| crystal | symmetry | theory | net magnetization [μ_B/atom] |
|---|---|---|---|
| MgRh2P | Fm-3m | r2SCAN meta-GGA | 0.26 |
| B2 Be1 Se4 | Pc, no. 7 | r2SCAN meta-GGA | 0.00 |
| C1 Ta1 Ti1 | Cmmm, no. 65 | DFT (PBE) | 0.00 |
| Be4 Mg1 S5 | I-4, no. 82 | r2SCAN meta-GGA | 0.00 |
| Ba1 Se2 Tl2 | R-3m, no. 166 | r2SCAN+rVV10 | 0.00 |
| Ba2 Ca1 H1 O6 Ta1 | Cm, no. 8 | r2SCAN meta-GGA | 0.00 |
| Br3 Lu1 | R-3, no. 148 | optB86b-vdW | 0.00 |
| Cl4 Zr1 | P21/c, no. 14 | r2SCAN+D4 | 0.00 |